Computed values

[r2SCAN+rVV10] bare Cu(111), methoxo(methyl)bis(methylcyclopentadienyl)hafnium adsorbed on a full inhibitor layer of 3-hexyne (bound by hexyne → C6H9* + ½ H2; 2.7 per nm²), less one molecule per cell,, 1.48 nm² cell: shortest H–Cu distance between the molecule and the surface (H in the molecule, Cu in the surface) = 2.40 angstrom, height of the precursor Hf atom above the topmost heavy atom of the undisturbed layer = 1.5 angstrom, sum of the Bader net atomic charges over the adsorbed molecule = 0.01 e